r2SCAN run on amorphous In-Ga-Zn oxide (In:Ga:Zn = 2:1:2), O atom (of a hydroxyl; neighbours Zn at 2.11 Å (which has 4 O), In at 2.28 Å (5 O), In at 2.46 Å (5 O); H at 0.985 Å; 0.99 Å from the defect) at an O vacancy holding two H (charge +2; as one H on metal and a hydroxyl; the missing O was bonded to 1 In, 1 Ga and 2 Zn; nearest metals Zn at 1.8 Å, Zn at 2.0 Å, Ga at 2.2 Å, In at 2.9 Å and Zn at 3.3 Å) (remark: not checked against measurements; a learned potential made the glass; without the cell's charged background, about 0.2 eV higher per unit of positive charge; with the core hole its sign may differ) finished: initial-state O 1s binding-energy shift (relative to its element's mean in the defect-free film) = 0.81 eV, initial-state O 1s binding-energy shift (relative to the same atom without the defect) = 0.96 eV